Simulation summary

* rubidium zirconium vanadium fluoride RbZrVF7 (Cmcm): r2SCAN+U Rb 4p orbital occupancy per atom 6.0, normalized first moment of the occupied Rb 4p projected density of states about the VBM -11.20 eV, Zr 4d orbital occupancy per atom 1.5, normalized first moment of the occupied Zr 4d projected density of states about the VBM -7.44 eV, V 3d orbital occupancy per atom 3.3, normalized first moment of the occupied V 3d projected density of states about the VBM -0.85 eV
* LaGdCu2O2Se2 (P4mm): DFT (r2SCAN) ΔE_hull 7 meV/atom, E_coh per atom 5.49 eV per atom, theoretical density 7.31 g/cm^3
* thallium fluoride TlF (P4/nmm): r2SCAN+rVV10 electron effective mass in the ab plane 0.31 mₑ, electron effective mass along the c axis 0.51 mₑ
* LaCo2Si (Cmcm): DFT (r2SCAN) abs. cross section per particle volume (small sphere in water, 400–700 nm) 17 μm²/μm³, abs. cross section per particle volume (small sphere in water, 700–1350 nm) 4.3 μm²/μm³
* intermetallic FeRh2Pt8 (C2/m): DFT (r2SCAN) electronic density of states N(EF) with SO coupling 1.06 per eV per atom, atomisation energy per atom including spin-orbit effects 5.23 eV per atom
* intermetallic V4CoRu5 (P4/mmm): DFT (r2SCAN) mean Bader effective charge QB of V 1.14 e, mean Bader effective charge QB of Co 0.20 e, mean Bader effective charge QB of Ru -0.95 e
* SrCa3Cu2O6 (Cm): r2SCAN+U mean Bader effective charge QB of Sr 1.54 e, mean Bader effective charge QB of Ca 1.56 e, mean Bader effective charge QB of Cu 0.97 e, mean Bader effective charge QB of O -1.36 e
* Ba2HoO3Cl (P4/nmm): DFT (r2SCAN) electron density-of-states effective mass 0.83 mₑ, effective density of states in the conduction band at 300 K 1.9e+19 cm⁻³, energy separation to the next conduction band 0.57 eV, hole mass 1.6 mₑ, valence-band density-of-states effective mass 3.8 mₑ, effective valence band density of states (300 K) 1.8e+20 cm⁻³
* ordered K0.5Na0.5InBr4 (I-4m2): r2SCAN+rVV10 ΔE_hull 77 meV/atom, E_coh per atom 2.83 eV per atom, theoretical density 3.46 g/cm^3
* radium rhodium fluoride RaRhF6 (R-3m): DFT (r2SCAN) formation energy per atom -2.7 eV per atom
* intermetallic ScRhAgAu (Pmmm): DFT (r2SCAN) Vzz(Ag) -5.79 ×10²¹ V/m², electric field gradient asymmetry η at the silver nucleus 0.54
* zinc rhodium fluoride ZnRhF7 (Imma): DFT (r2SCAN) ΔE_hull 0.0 meV/atom, E_coh per atom 3.35 eV per atom, theoretical density 3.82 g/cm^3
* NaAgBrCl (P-6m2): hybrid DFT (HSE06) calculated band-gap energy 3.1 eV
* intermetallic CrPd3 (I4/mmm): DFT (r2SCAN) interband contribution to ε2 at 0.5 eV 128, interband contribution to ε2 at 0.75 eV 56, interband contribution to ε2 at 1 eV 35, interband contribution to ε2 at 1.25 eV 26, interband contribution to ε2 at 1.5 eV 22, interband contribution to ε2 at 2 eV 15
* lanthanum cobalt platinum germanide La2CoPt3Ge4 (P-4m2): DFT (r2SCAN) formation energy per atom -0.9 eV per atom
* La4RhIr2 (C2/m): DFT (r2SCAN) interband contribution to ε2 at 0.5 eV 26, interband contribution to ε2 at 0.75 eV 21, interband contribution to ε2 at 1 eV 23, interband contribution to ε2 at 1.25 eV 24, interband contribution to ε2 at 1.5 eV 18, interband contribution to ε2 at 2 eV 15